Simulation summary

tetragonal rutile tin dioxide, complex formed by Al at the Sn position and Zn at the Sn position, charge -2, spin 1/2, about Cs symmetry, nucleus: Sn with 6 O at 1.99 to 2.12 Å, 3.67 Å from the atom with the most spin by HSE (remark: the isotropic part lacks core polarization) -> isotropic component of the tin-119 hyperfine tensor 12.1 MHz, anisotropic part (A∥ − a)/2 of the ¹¹⁹Sn hyperfine interaction -0.46 MHz
monoclinic hafnium oxide (No. 14), complex formed by Sn at the Hf position and a native O interstitial, charge -1, spin 1/2, about C1 symmetry, nucleus: Sn with 7 O at 2.03 to 2.29 Å, part of the defect, 3.62 Å from the atom with the most spin by HSE (remark: this charge is never the stable one; the isotropic part lacks core polarization) -> isotropic component of the tin-119 hyperfine tensor 1.66 MHz, anisotropic part (A∥ − a)/2 of the ¹¹⁹Sn hyperfine interaction -0.51 MHz